| Compound | Symmetry | Functional | Remark | Result |
|---|---|---|---|---|
| trigonal Ba2(OH)2BrCl | P3m1, no. 156 | HSE | - | calculated direct gap Eg^dir 5.88 eV; calculated band-gap energy (incl. SOC) 5.80 eV |
| cubic ordered Ga0.75Al0.25P | P-43m, no. 215 | HSE | - | calculated direct gap Eg^dir 2.31 eV; calculated band-gap energy (incl. SOC) 2.27 eV |
| RbSr(CO3)F | P-6m2 | GW (G0W0@r2SCAN) | - | calculated direct gap Eg^dir 7.59 eV; quasiparticle residue at the top of the valence band 0.81; quasiparticle residue at the bottom of the conduction band 0.89; calculated band-gap energy (incl. SOC) 7.59 eV; calculated minimum direct band gap with spin-orbit coupling 7.59 eV |
| triclinic C10H22Cl6Ga2Se2 | P-1, no. 2 | HSE | - | calculated direct gap Eg^dir 5.59 eV; calculated band-gap energy (incl. SOC) 5.57 eV |
| tetragonal GdZnAsO | P4/nmm, no. 129 | HSE | - | calculated direct gap Eg^dir 1.78 eV |
| Cs2RbK(TeO3)2 | P-3m1 | HSE | - | calculated direct gap Eg^dir 4.81 eV; calculated band-gap energy (incl. SOC) 4.67 eV; calculated minimum direct band gap with spin-orbit coupling 4.81 eV |
| rhombohedral Li2PbSnBr6 | R3, no. 146 | HSE | - | calculated direct gap Eg^dir 3.96 eV; calculated band-gap energy (incl. SOC) 3.26 eV; calculated minimum direct band gap with spin-orbit coupling 3.30 eV |
| monoclinic Rb2NpPuSe4 | P2/m, no. 10 | HSE | - | calculated direct gap Eg^dir 1.60 eV |
| tetragonal Mg4P2O | I4/mmm, no. 139 | HSE | - | calculated direct gap Eg^dir 2.60 eV; calculated band-gap energy (incl. SOC) 2.24 eV |
| orthorhombic Mg3CoO4 | Cmmm, no. 65 | HSE | - | calculated direct gap Eg^dir 4.46 eV |
| orthorhombic Pb2(CO3)F2 | Pbcn, no. 60 | r²SCAN | - | calculated direct gap Eg^dir 4.08 eV; calculated band-gap energy (incl. SOC) 3.63 eV |
| K3SnIrCl8 | Pmn21 | HSE | - | calculated direct gap Eg^dir 3.07 eV; calculated band-gap energy (incl. SOC) 2.91 eV; calculated minimum direct band gap with spin-orbit coupling 2.91 eV |
| cubic Rb2LiInF6 | Fm-3m, no. 225 | r²SCAN | - | calculated direct gap Eg^dir 6.51 eV |
| monoclinic C11H9BrN4S | Pc, no. 7 | r2SCAN+rVV10 | - | calculated direct gap Eg^dir 2.50 eV |
| CaBiNiO5 | P21/c | HSE | - | calculated direct gap Eg^dir 2.49 eV; calculated band-gap energy (incl. SOC) 2.45 eV |
| rhombohedral RbNa2VCl6 | R3, no. 146 | HSE | - | calculated direct gap Eg^dir 3.12 eV |
| tetragonal YAgS2 | I41md, no. 109 | r²SCAN | - | calculated direct gap Eg^dir 2.56 eV |
| monoclinic K3BP2 | C2/c, no. 15 | HSE | - | calculated direct gap Eg^dir 2.59 eV; calculated band-gap energy (incl. SOC) 2.41 eV |
| tetragonal Tl4Mg3Cl10 | I4/mmm, no. 139 | HSE | - | calculated direct gap Eg^dir 5.10 eV; calculated band-gap energy (incl. SOC) 4.80 eV; calculated minimum direct band gap with spin-orbit coupling 4.80 eV |
| tetragonal C17H16N2 | I41, no. 80 | HSE | - | calculated direct gap Eg^dir 4.25 eV; calculated band-gap energy (incl. SOC) 4.25 eV |
| V2O2F3 | Cc | r2SCAN+U | - | calculated direct gap Eg^dir 0.98 eV |
| Y2AlVO6 | P21/c | HSE | - | calculated direct gap Eg^dir 3.10 eV |
| triclinic K2TlMnBr6 | P-1, no. 2 | HSE | - | calculated direct gap Eg^dir 0.62 eV; calculated band-gap energy (incl. SOC) 0.57 eV |
| monoclinic ordered LaBr2.5Cl0.5 | Pm, no. 6 | HSE | - | calculated direct gap Eg^dir 4.72 eV; calculated band-gap energy (incl. SOC) 4.56 eV; calculated minimum direct band gap with spin-orbit coupling 4.56 eV |
| triclinic C8H14O4 | P1, no. 1 | HSE | - | calculated direct gap Eg^dir 6.98 eV; calculated band-gap energy (incl. SOC) 6.88 eV |
| orthorhombic SrTiSi2O7 | Cmcm, no. 63 | GW (G0W0@r2SCAN) | - | calculated direct gap Eg^dir 7.19 eV; quasiparticle residue at the top of the valence band 0.79; quasiparticle residue at the bottom of the conduction band 0.77; calculated band-gap energy (incl. SOC) 7.14 eV; calculated minimum direct band gap with spin-orbit coupling 7.19 eV |
| C10H10Cl6N2O2U | P-1 | HSE | - | calculated direct gap Eg^dir 4.37 eV; calculated band-gap energy (incl. SOC) 4.02 eV; calculated minimum direct band gap with spin-orbit coupling 4.02 eV |
| Rb2VBr6 | Immm | HSE | - | calculated direct gap Eg^dir 1.51 eV |
| monoclinic InRhBr6 | C2, no. 5 | r2SCAN+rVV10 | - | calculated direct gap Eg^dir 1.91 eV |
| tetragonal ordered Mg0.4Cd0.6Te0.2S0.8 | I-4m2, no. 119 | GW (G0W0@r2SCAN) | - | calculated direct gap Eg^dir 2.35 eV; quasiparticle residue at the top of the valence band 0.79; quasiparticle residue at the bottom of the conduction band 0.81; calculated band-gap energy (incl. SOC) 2.14 eV; calculated minimum direct band gap with spin-orbit coupling 2.14 eV |
| monoclinic TlDySiS4 | P21/m, no. 11 | r2SCAN+rVV10 | 4f levels left out | calculated direct gap Eg^dir 2.83 eV; calculated band-gap energy (incl. SOC) 2.69 eV; calculated minimum direct band gap with spin-orbit coupling 2.69 eV |
| tetragonal Rb3AuCl2 | I4/mmm, no. 139 | HSE | - | calculated direct gap Eg^dir 3.38 eV; calculated band-gap energy (incl. SOC) 3.31 eV; calculated minimum direct band gap with spin-orbit coupling 3.31 eV |